DFT results

Within PBEsol, Pt₄Cd₃Al in I4/mmm, tetragonal is found to have a DOS within ~0.2 eV of E_F of 0.248 states/eV per atom, a polycrystalline shear modulus in the Voigt-Reuss-Hill approximation of 62.22 GPa, a Hill Young's modulus E_H of 167.1 GPa, a C11 of 234.9 GPa, a C12 of 146.4 GPa and a C13 of 146.3 GPa.